Computed values

We ran transition-state theory on r²SCAN+rVV10 on the etch step (*Si)SiF3 + Cl(g) → *Si• + SiClF3(g) (Cl• breaking the last Si-Si back bond; once the site has reacted with 2 F2) on Si(111), with one F on each top Si atom (1.15 nm² cell) (remark: this method missed its lab check on barriers; an adsorbed atom starts beneath the surface; semilocal DFT tends to lower or remove radicals' barriers) and found that its log10 of the surface reaction rate constant in s⁻¹ at 25 °C, from the adsorbed state is 10.2. We ran transition-state theory on r²SCAN+rVV10 on the reaction O-H* + Mn(MeCp)(CO)3 → O-Mn(CO)3* + MeCpH (first ligand exchange) on α-cristobalite SiO2(101) with 4.9 single silanols per nm² (1.63 nm² cell) (remark: this method missed its lab check on barriers; a higher saddle may lie on the way; the products lie above the transition state) and found that its log10 of the surface reaction rate constant in s⁻¹, starting from the adsorbed state, at 100 °C is -14.1, its log10 of the surface reaction rate constant in s⁻¹, starting from the adsorbed state, at 200 °C is -8.3, its log10 of the surface reaction rate constant in s⁻¹, starting from the adsorbed state, at 300 °C is -4.5 and its log10 of the surface reaction rate constant in s⁻¹, starting from the adsorbed state, at 400 °C is -1.8. When the etch step (*N)2(*NH)Si(OH) + H2O(g) + H2O(g) → (*N)2Si(OH)2···*NH2 + H2O(g) (H2O adding across the Si-N back bond (to *NH), with a second H2O as the proton's relay) on β-Si3N4(0001) with 6.0 OH and 6.0 NH per nm² (1.50 nm² cell) is calculated with transition-state theory on rev-vdW-DF2//r²SCAN+rVV10 (remark: r2SCAN+rVV10 missed its lab check on barriers; a higher saddle may lie on the way; the surface is metastable, as it has a lower form), the log10 k (k in s⁻¹, reaction from the adsorbed state, 25 °C) is -33.7, the log10 k (k in s⁻¹, reaction from the adsorbed state, 250 °C) is -14.3 and the log10 k (k in s⁻¹, reaction from the adsorbed state, 600 °C) is -4.0. When the reaction GeH3C4H9(g) → GeH2C4H9* + H* (dissociative adsorption) at the two atoms of one dimer (bare Ge and bare Ge) on clean Ge(001) 2×1 (2.56 nm² supercell) is calculated with transition-state theory on rev-vdW-DF2//r²SCAN+rVV10 (remark: r2SCAN+rVV10 missed its lab check on barriers), the log10 of the surface reaction rate constant in s⁻¹, starting from the adsorbed state, at 300 °C is 6.9, the log10 of the surface reaction rate constant in s⁻¹, starting from the adsorbed state, at 400 °C is 7.6 and the log10 of the surface reaction rate constant in s⁻¹, starting from the adsorbed state, at 500 °C is 8.2. When the etch step (*Si)GeCl3 → *SiCl + GeCl2(g) (GeCl2 leaving; once the site has reacted with 2 HCl) on Si0.5Ge0.5(100)-(2×1), with one Cl on each dimer atom (at the Ge that starts bonded to Cl at 2.15, Cl at 2.15, Cl at 2.15 and Si at 2.43 Å, whose 2.15 Å bond breaks, whose 2.43 Å bond breaks, 1.22 nm² cell) is calculated with transition-state theory on HSE06-D3(BJ)//r²SCAN+rVV10 with a ωB97M-V cluster correction (remark: r2SCAN+rVV10 missed its lab check on barriers; includes the strain of a crowded layer; one random arrangement of the alloy), the base-10 logarithm of the rate constant k (s⁻¹) for crossing the activation barrier at 25 °C is -4.0, the base-10 logarithm of the rate constant k (s⁻¹) for crossing the activation barrier at 250 °C is 3.2 and the base-10 logarithm of the rate constant k (s⁻¹) for crossing the activation barrier at 600 °C is 7.1. We ran transition-state theory on HSE06-D3(BJ)//r²SCAN+rVV10 on the reaction O-AlMeCl* + O3 → O-AlCl(OOOMe)* (oxidant's insertion; following O-H* + AlMe2Cl → O-AlMeCl* + CH4; the grafted Al is bonded to one O and two OH of the surface) on hydroxylated α-Al2O3(0001), with 15.3 bridging OH per nm² (1.37 nm² cell) (remark: not checked against measurements; a barrierless path may exist; a higher saddle may lie on the way; its electronic state is in doubt; one determinant describes ozone poorly; the saddle covers only a later part of the step) and found that its lg(k/s⁻¹), path start → TS, at 100 °C is 8.7, its lg(k/s⁻¹), path start → TS, at 200 °C is 9.3, its lg(k/s⁻¹), path start → TS, at 300 °C is 9.6 and its lg(k/s⁻¹), path start → TS, at 400 °C is 9.9. When the reaction Te (adatom) + As (top layer) → Te (top layer) + As (adatom) (an adatom's exchange into the top layer) on clean InAs (110) (1.57 nm² supercell) is calculated with transition-state theory on r²SCAN+rVV10 (remark: not checked against measurements), the log₁₀ of the first-order rate constant for barrier crossing at 400 °C, in s⁻¹ is 7.7, the log₁₀ of the first-order rate constant for barrier crossing at 550 °C, in s⁻¹ is 8.6 and the log₁₀ of the first-order rate constant for barrier crossing at 700 °C, in s⁻¹ is 9.2. When the reaction MeOH → OMe* + H* (dissociative adsorption) on clean anatase TiO2(101) (cell area 1.16 nm²) is calculated with transition-state theory on r²SCAN+rVV10 (remark: this method missed its lab check on barriers), the base-10 logarithm of the forward reaction rate constant (s⁻¹) from the adsorbed complex at 100 °C is 5.9, the base-10 logarithm of the forward reaction rate constant (s⁻¹) from the adsorbed complex at 200 °C is 7.3, the base-10 logarithm of the forward reaction rate constant (s⁻¹) from the adsorbed complex at 300 °C is 8.3 and the base-10 logarithm of the forward reaction rate constant (s⁻¹) from the adsorbed complex at 400 °C is 8.9.